trigonal Ca2H2(CN2) [P-3m1] was studied in HSE06 hybrid DFT, where its computed minimum direct band gap equals 4.93 eV and its bandgap calculated with spin–orbit coupling (SOC) equals 4.03 eV.